Compound; Case; Theory; Interatomic distance d_B–N from the defect B, averaged over 3 adjacent N atoms [Å]
2H-aluminum nitride; B replacing Al neighboring S replacing N, charge +1, Cs symmetry; RPBE at r2SCAN's lattice; 1.603